Calculated properties

At the PBEsol (partly with r²SCAN force constants) + T-matrix and Boltzmann transport level, Si-site Al in zinc blende SiC (charge -1, no free-carrier scattering, 1e20 defects/cm³) (remark: the same calculation in r2SCAN missed its lab check on dopants that give free carriers; the defect's scattering is probably a little low) shows a κ$_{L}$ at 200 K of 741 W/(m K), a κ$_{L}$ at 400 K of 287 W/(m K) and a κ$_{L}$ at 600 K of 178 W/(m K).